With GGA-PBEsol, we obtain for a rhenium substitutional (site 1 of 2) in germanium-III (on 1 of 48 sublattice sites) (remark: doubtful) a ΔE_sub of 3.3 eV.

Calculations on antimony substituting for aluminum (site 3 of 3) in RuAl₆ (Cmcm, no. 63) (on 1 of 24 sublattice sites) with GGA-PBEsol yield a ΔE_sub of 1.4 eV.

Calculations on gallium substituting for aluminum in aluminum nitride (P4₂/mnm, no. 136) (on 1 of 32 sublattice sites) with r2SCAN+rVV10 yield a ΔE_sub of 2.0 eV.

With WC, we obtain for Ga substituting for Zn (site 2 of 3) in CdZnSSe (Pmm2) (1 in 6) (remark: doubtful: it includes the strain energy of another functional's geometry) a ΔE_sub of 1.2 eV.